First-principles data

the aqueous oxidation of the Si-B bond of SiH2(OH)-BH3⁻ (a cluster model of boron-doped silicon) by ClO⁻ (microsolvated by 3 additional waters, 1 mol/L etchant, concerted oxidation) was studied in PBE0-D3(BJ)/SMD//B3LYP-D4 (remark: this method missed its lab check; continuum solvation is poor at so high a charge; only the oxidant's O transfer was searched, and its Cl transfer may be much faster), where its Gibbs energy barrier at 25 °C (largest rise from the reactants or any minimum reached first) equals 77.3 kJ/mol and its log10 of the Eyring rate per bond in s⁻¹ (25 °C, 1 mol/L of etchant) equals -0.8.